First-principles data

| compound | symmetry | case | theory | remark | result |
|---|---|---|---|---|---|
| Mo1 N1 Ti1(100) surface | Imma | 6.2 Å thin film | MACE-MPA-0 (machine-learned potential) | - | γ$_{surf}$ 2.17 J/m^2 |
| Hf3 O8 Zr1 | I-42m | $\mathrm{Zr_{i}}^{0}$, supercell of 24 atoms | PBEsol | - | calculated widest gap in the density of states around E$_{F}$ 1.894 eV; calculated occupied-unoccupied gap 0.750 eV |
| Br1 K1 O3 | - | (11-20)-oriented film, ~12 Å thick, outermost O replaced by Se | PBEsol+D3 | - | EA 3.37 eV |
| Be4NiSi | F-43m | Ge substituting for Si, 1 in 8 | PBE | doubtful | DOS within ~0.4 eV of E$_{F}$ 0.243 states/eV per atom |